Formula; Symmetry; System; Functional; Remark; Result
ZrYGe; No. 139; -; r2SCAN+SOC; -; volume 22.9 Å³ per atom
ScGaAl2O6; P-3m1; (10-10) surface, 10.9 Å film; PBEsol; -; ionization energy 6.10 eV
IrCuLaGe2; No. 119; (100) face, 6.3 Å film; HSE06; -; work function 3.59 eV
B1 aluminium nitride; -; Se at the Al position (Se_Al), 1 in 27; r2SCAN; -; "net spin moment of the cell 1 μB; largest spin moment on one atom 0.378 μB"
CuAl2-type In2Ag; -; (100) face, 6.8 Å film; BEEF-vdW; doubtful; density of states within about 0.2 eV of the Fermi level 0.428 states/eV per atom
Sc3Ge4; Cmcm; neutral Ge vacancy (next to 3 Ge and 6 Sc), 42-atom cell; r2SCAN; -; density of states within about 0.4 eV of the Fermi level 0.397 states/eV per atom
CoCu2Al4; -; (100) film, about 12 Å thick (on the ordered crystal's own axes); optB88-vdW; -; computed band gap 0.00 eV
Al4Cu3Co; No. 123; Si at the Al position (Si_Al) (next to 6 Al and 8 Cu), 1 in 16; PBEsol+DMFT; -; "largest lasting moment of a d shell in the paramagnet 0.242 μB; largest instantaneous moment of a d shell 1.298 μB"